According to r2SCAN+rVV10, NbW (Cmmm, orthorhombic) has a theoretical band gap of 0.00 eV.
As measured, BaSi2 (Pnma) has a band gap of 1.3 eV. At the G0W0 with spin-orbit coupling level, orthorhombic BaSi2 shows a theoretical band gap of 1.45 eV.
At the HSE06 hybrid DFT level, TbBiTe3 (R3m, rhombohedral) (remark: 4f levels left out) shows a theoretical band gap of 1.47 eV.
At the DD-r2SCANH with spin-orbit coupling level, MgCd7Te8 (F-43m, cubic) shows a theoretical band gap of 1.83 eV.